First-principles data

Formula & Case & Method & Remark & Result \\
\hline
amorphous InGaZnO4 generated with a cooling rate of 3 K/ps & O atom (bonded to 1 In, 1 Ga and 1 Zn; 3.08 Å from the defect) at an O vacancy (charge +2; the missing O was bonded to 2 In and 2 Ga; nearest metals Ga at 2.0 Å, Ga at 2.3 Å, In at 2.5 Å, In at 2.5 Å and Ga at 3.0 Å) & r²SCAN & not checked against measurements; a learned potential made the glass; without the cell's charged background, about 0.2 eV higher per unit of positive charge; with the core hole its sign may differ & initial-state chemical shift of the O 1s binding energy from its mean in the defect-free film 0.07 eV; O 1s BE shift (initial state only, same atom, defective minus pristine) 0.11 eV \\
OH-terminated SiO2(101) (α-cristobalite, single silanols, 4.9 OH nm⁻²) & etch step (*CH2)(*O)2SiF + HCl(g) → (*CH2)(*O)SiClF + *OH (HCl breaking the Si-O back bond; CH2 in place of one of the site's O neighbours), 1.63 nm² slab model & HSE06-D3(BJ)//r2SCAN+rVV10 with a ωB97M-V cluster correction & not checked against measurements & reactant adsorption energy (negative if bound) -0.37 eV; reaction energy from separated reactants to product 0.79 eV \\